[hybrid DFT (HSE06)] In2ScNaCl6 in R3, mercury-for-indium substitution (Hg_In) (site 2 of 2), 1 in 8: calculated widest gap near the Fermi level = 2.316 eV, calculated gap between filled and empty levels = 1.276 eV, net spin moment of the cell = 1 μB, largest spin moment on one atom = 0.496 μB
[DFT (LDA)] Al5Mo in P6_322, sodium-for-aluminum substitution (Na_Al) (site 1 of 3), 1 in 40 (remark: doubtful: it includes the strain energy of another functional's geometry): substitution energy = 2.00 eV